{"formula": "Li5Mg7", "sg": "C2/m", "xc": "r2SCAN meta-GGA", "calculated band gap [eV]": 0.0}
{"formula": "monoclinic KFeCl3", "sg": "No. 12", "xc": "r2SCAN+U+rVV10", "energy of formation [eV/atom]": -1.6}
{"formula": "trigonal BaTaSbS6", "sg": "No. 149", "xc": "r2SCAN+rVV10 shifted to the HSE06 gap", "refractive index at 589 nm (across c)": 3.30, "refractive index at 589 nm (along c)": 2.93}
{"formula": "tetragonal MnGaGe", "sg": "No. 139", "xc": "r2SCAN meta-GGA", "site moments (Mn) [μB]": 3.24, "site moments (Ga) [μB]": -0.06, "site moments (Ge) [μB]": -0.09, "experiment": "MnGaGe (Cu2Sb type, P4/nmm): ordered moment 1.66 μB (for Mn, M(I) site)"}